Calculated properties

As₄CdMgSi₂ [No. 82], (101) surface plane; r2SCAN+rVV10 (remark: may be polar); surface energy γ: 1.02 J m⁻²
PdPtSe₂ (palladium platinum selenide) [No. 84], (110) surface plane; r2SCAN+rVV10; surface energy γ: 1.07 J m⁻²
ε-titanium monoxide, (112̄1) surface plane; DFT (r2SCAN); surface energy γ: 2.09 J m⁻²
O₈ScY₃ [No. 12], (001) surface plane; r2SCAN+rVV10; surface energy γ: 0.88 J m⁻²
Y₅Ni₁₀Al₂ intermetallic [No. 8], (110) surface plane, no spin; DFT (r2SCAN); surface energy γ: 1.67 J m⁻²
LiMg₄RhF₁₂ (lithium magnesium rhodium fluoride) [No. 109], (101) surface plane; DFT (r2SCAN) (remark: may be polar); surface energy γ: 0.89 J m⁻²
KLa₃SnTe₃ (potassium lanthanum tin telluride) [No. 11], (113̄) surface plane; r2SCAN+rVV10; surface energy γ: 0.52 J m⁻²
BNZr₄ [No. 74], (101) surface plane; DFT (r2SCAN); surface energy γ: 1.93 J m⁻²